First-principles data

According to LDA, C10H4F2O2S (Pnma) (external pressure of 6 GPa) has a hole mass (harmonic mean over directions) of 3.038 m_e. At the LAK level, Y3InS6 (Cmc21) (-1.5% [100] uniaxial strain) (remark: doubtful) shows a hole mass (harmonic mean over directions) of 0.678 m_e. According to mTASK, C2N2S (Cmce) (in the unit cell of C2N2Se) has a hole mass (harmonic mean over directions) of 2.516 m_e. According to GGA-PBEsol, K2SrSb2O7 (I4/mmm) has a hole mass (harmonic mean over directions) of 2.084 m_e, a shear modulus (Hill average) of 54.51 GPa, a Young's modulus (Hill average) of 137.1 GPa, an elastic constant C11 of 241.5 GPa and an elastic constant C12 of 43.47 GPa. At the GGA-PBEsol level, Ge2SnO4 (C2/m) shows a hole mass (harmonic mean over directions) of 0.853 m_e. At the rVV10 level, C6Br4O6Ru2 (C2/m) (+3.6% shear, axes [100] and [010]) (remark: doubtful) shows a hole mass (harmonic mean over directions) of 5.486 m_e. According to GGA-PBEsol, PbMgSeTe (Pmn21) has a hole mass (harmonic mean over directions) of 0.434 m_e, a shear modulus (Hill average) of 18.96 GPa, a Young's modulus (Hill average) of 48.56 GPa, a Poisson's ratio (Hill average) of 0.281 and a longitudinal speed of sound in a polycrystal of 3.172 km/s. At the r²SCAN level, LiBaCa3B3N6 (R-3m) shows a hole mass (harmonic mean over directions) of 0.864 m_e. At the LDA level, NaPb2F5 (I4/mmm) shows a hole mass (harmonic mean over directions) of 1.795 m_e. According to r²SCAN, CsAuBr2 (P4/nmm) has a hole mass (harmonic mean over directions) of 1.320 m_e. According to LDA, GaAl5P4Sb2 (Cm) has a hole mass (harmonic mean over directions) of 0.273 m_e. At the vdW-DF level, In4Ga2Se5S (P3m1) (external pressure of 4 GPa) shows a hole mass (harmonic mean over directions) of 0.179 m_e. At the GGA-PBEsol level, K2Se5 (C2/m) shows a hole mass (harmonic mean over directions) of 0.408 m_e. At the GGA-PBEsol level, MgZn3Hg2Te6 (C2) shows a hole mass (harmonic mean over directions) of 0.145 m_e. According to WC, Rb2KAu3Bi2 (R-3m) (+3% shear, axes [0001] and [11-20]) has a hole mass (harmonic mean over directions) of 0.374 m_e. According to SCAN, YAl6BN8 (P3m1) has a hole mass (harmonic mean over directions) of 1.173 m_e.